## Ti2ZnGa3 [Cmmm, #65], -1.5% uniaxial strain parallel to [100]
LDA results
density of states within about 0.2 eV of the Fermi level: 0.459 states/eV per atom

## Ti4Au3 [I4/mmm, #139]
r2SCAN results
density of states within about 0.2 eV of the Fermi level: 0.677 states/eV per atom

## Sc3GeN [Pm-3m], at 12 GPa
LDA results
density of states within about 0.2 eV of the Fermi level: 0.486 states/eV per atom

## hafnium nitride [P63/mmc, #194], -0.75% uniaxial strain parallel to [0001]
PBEsol results
density of states within about 0.2 eV of the Fermi level: 0.249 states/eV per atom
energy relative to the unstrained cell: 1.167 meV/atom
uniaxial stress, positive in tension: -4.108 GPa

## VCu [P4/mmm]
LDA (VWN) results
density of states within about 0.2 eV of the Fermi level: 1.228 states/eV per atom
mean Fermi velocity: 3.775 10⁵ m/s

## WV2S2Se4 [Cm, #8], in the unit cell of WMo2S2Se4
rev-vdW-DF2 results
density of states within about 0.2 eV of the Fermi level: 0.508 states/eV per atom

## Hf3Ni3Ge2Si [P-62m], +3.6% biaxial strain in the (10-10) plane, other dimensions held
vdW-DF-cx results
density of states within about 0.2 eV of the Fermi level: 0.536 states/eV per atom

## ZrFeCo4 [F-43m, #216]
PBEsol results
density of states within about 0.2 eV of the Fermi level: 1.071 states/eV per atom
spin polarisation near the Fermi level: -63.08 %
largest spin moment on one atom: 2.799 μB

## TaMn2Ga [P4/mmm, #123]
v2-sregTM results
density of states within about 0.2 eV of the Fermi level: 0.559 states/eV per atom
mean Fermi velocity: 2.733 10⁵ m/s
spin polarisation near the Fermi level: -39.09 %
largest spin moment on one atom: 1.627 μB

## NbWPtCu [Pmm2, #25]
optB88-vdW results
density of states within about 0.2 eV of the Fermi level: 0.707 states/eV per atom
mean Fermi velocity: 3.874 10⁵ m/s

## SrW2O6 [P-31m, #162], in the unit cell of CaW2O6
r2SCAN results
density of states within about 0.2 eV of the Fermi level: 0.884 states/eV per atom

## Mg5La [P4/mmm, #123]
r2SCAN results
density of states within about 0.2 eV of the Fermi level: 0.442 states/eV per atom